Computed values

crystal & symmetry & case & method & result \\
\hline
MgLa$_2$TiO$_6$ & C2/m, #12 & +2.4% uniaxial strain along [001] & CHGNet 0.3.0+D3(BJ) (machine-learned potential) & energy relative to the unstrained structure 4.163 meV atom⁻¹; uniaxial tensile stress (negative in compression) 4.646 GPa \\
Sn5S2Se2Te & R3m & +2.4% biaxial strain in the (10-10) plane & PBEsol & energy relative to the unstrained structure 7.603 meV atom⁻¹; mean biaxial stress (tension positive) 1.928 GPa \\
LaTe$_2$ & C2/m, #12 & +1.5% uniaxial strain along [100] & MACE-MPA-0 (machine-learned potential) & energy relative to the unstrained structure 0.395 meV atom⁻¹; uniaxial tensile stress (negative in compression) 0.212 GPa \\
CdZn$_3$Se$_2$Te$_2$ & Cm, #8 & +1.2% biaxial strain in the (001) plane & PBEsol & energy relative to the unstrained structure 1.779 meV atom⁻¹; mean biaxial stress (tension positive) 0.888 GPa \\